| Compound | Symmetry | Case | Theory | Remark | Result |
|---|---|---|---|---|---|
| gas-phase ion-pair formation e⁻ + SeMeBr → SeBr⁻ + CH3⁺ + e⁻ | - | - | r2SCAN-D4//ωB97X-D3(BJ) | not checked against measurements | 0 K thermochemical threshold energy 10.16 eV |
| Si(100)-(2×1) with two H atoms per dimer, one at each end | - | Cl atom (in Cl3Ge; bonded to Ge; one of 3 alike) of reacted GeCl4 (split into Cl3Ge (on Si) and Cl (on Si)), surface concentration Γ = 0.85 nm⁻² | PBEsol ΔSCF on r2SCAN+rVV10 geometries | its lab check passed, but had no case like this; other products may be lower | binding energy E<sub>b</sub> of the chlorine 2p3/2 level with respect to the vacuum level of the surface without adsorbates (calibrated to one measured line) 203.63 eV |
| AlN(0001) surface terminated by NH<sub>2</sub> on three quarters of the top Al and by NH<sub>3</sub> on the remaining quarter | - | reaction N-H* + HfCl4 → N-HfCl3* + HCl, A = 1.00 nm², P = 10 Pa | transition-state theory on ωB97M-V//r2SCAN+rVV10 | r2SCAN+rVV10 missed its lab check on sticking probabilities; the polar slab has an unscreened field | Arrhenius activation energy of the reaction from the adsorbed state at 250 °C 1.04 eV; log10 of the rate constant from the adsorbed state in s⁻¹ at 250 °C 3.3; log k<sub>b</sub> (base 10, backward reaction, s⁻¹) at 250 °C 4.8; log10 of the reaction probability at 250 °C 0.0 |
| Ir substituting for Al at the Σ5 (310)[001] symmetric tilt grain boundary in IrAl with the CsCl structure | - | aluminum site, 1.3 Å from the GB plane, single antisite in a boundary cell of 0.85 nm² | DFT-r2SCAN | not checked against measurements | segregation energy relative to a substitutional site in bulk IrAl (negative = favorable segregation) -1.61 eV |
| bare Ru(0001) | - | reaction RuCpEt(CO)2 → Ru(C5H5)Et(CO)* + CO* (RuCpEt(CO)2 = dicarbonyl(cyclopentadienyl)(ethyl)ruthenium), 1.01 nm² cell, gas at 10 Pa | transition-state theory on optB88-vdW//r2SCAN+rVV10 | r2SCAN+rVV10 missed its lab check on sticking probabilities | log10 of the net turnover frequency in s⁻¹ at 150 °C, neglecting competing reactions 4.2; log10 of the net turnover frequency in s⁻¹ at 250 °C, neglecting competing reactions 4.2; log10 of the net turnover frequency in s⁻¹ at 350 °C, neglecting competing reactions 4.1; log10 of the net turnover frequency in s⁻¹ at 450 °C, neglecting competing reactions 4.1 |
| TiO<sub>2</sub> in its rutile form | - | (001) film strained 25% of the way to the lattice of SnO2, space group I212121, the ideal rutile cell's axes a ≤ b | DFT-PBEsol | the same calculation in r2SCAN+rVV10 missed its lab check; its symmetry isn't settled; r2SCAN+rVV10 missed a lab check of how strain shifts anatase's soft mode; undoped rutile TiO2 comes out much too soft | soft-mode frequency along the a axis 97 1/cm; b-axis soft-mode frequency 97 1/cm; soft-mode frequency along the c axis 92 1/cm; soft-mode fraction of the ionic dielectric constant along a 0.17; Δε<sub>soft</sub>/ε<sub>ion</sub> along b 0.17; soft-mode fraction of the ionic dielectric constant along c 0.98 |
| polar dissociation of an isolated C<sub>2</sub>H<sub>3</sub> molecule to C<sub>2</sub>H<sub>2</sub>⁺ and H⁻ by electron impact | - | parent molecule: vinyl radical | B2GP-PLYP-D3(BJ)//ωB97X-D3(BJ) | not checked against measurements | 0 K thermochemical threshold energy 12.20 eV |
| α-Ga<sub>2</sub>O<sub>3</sub> | - | phosphorus-for-oxygen substitution (P<sub>O</sub>), q = -1, n<sub>def</sub> = 1 × 10²⁰ cm⁻³, no scattering by free carriers | PBEsol (partly with r2SCAN force constants) + T-matrix and Boltzmann transport | the same calculation in r2SCAN missed its lab check on dopants that give free carriers | average mass-only phonon-defect scattering rate at 1.5 THz 0.012 ns⁻¹; average mass-only phonon-defect scattering rate at 2 THz 0.036 ns⁻¹; average mass-only phonon-defect scattering rate at 3 THz 0.18 ns⁻¹; average mass-only phonon-defect scattering rate at 4 THz 0.37 ns⁻¹; average mass-only phonon-defect scattering rate at 6 THz 0.46 ns⁻¹; average mass-only phonon-defect scattering rate at 8 THz 12 ns⁻¹ |
| orthorhombic LuSi | Cmcm | silicon self-interstitial (Si<sub>i</sub>) | DFT-PBEsol | not checked against measurements | effective formation energy at 300 °C and exact stoichiometry 3.11 eV |
| cubic BN | F-43m | brittle cleavage parallel to the (110) crystallographic plane, boron and nitrogen in the top layer of each fracture surface, split between planes spaced 1.28 Å apart | PBEsol on rescaled r2SCAN geometries | not checked against measurements | relaxed cleavage energy (sum over both faces, 1×1 cell) 6.29 J/m^2; unrelaxed work of separation (both surfaces combined) 9.92 J/m^2; critical stress σ<sub>c</sub> for rigid cleavage, estimated at the r²SCAN peak-stress opening 91.5 GPa |
| a-SiO<sub>2</sub> slab with 4.1 surface OH per nm² | - | bis(acetylacetonato)dicarbonylruthenium adsorbed on a full inhibitor layer of bis(dimethylamino)dimethylsilane (bound by SiMe2(NMe2)2 + H* → SiC4H12N* + C2H7N; 2.1 per nm²), less one molecule per cell,, surface cell area 1.45 nm² | r2SCAN+rVV10 | not checked against measurements; one patch of a glass that a learned potential made; the reference layer relaxed to a lower form; the slab has a lower form | molecular ΔE<sub>ads</sub> (negative for binding) -1.08 eV |
| gas-phase dissociative ionization e⁻ + MoO2Cl(NEt2) → MoO2(NEt2) + Cl⁺ + 2 e⁻ | - | - | PBE0-D3(BJ)//ωB97X-D3(BJ) | not checked against measurements | 0 K thermochemical threshold energy 17.32 eV |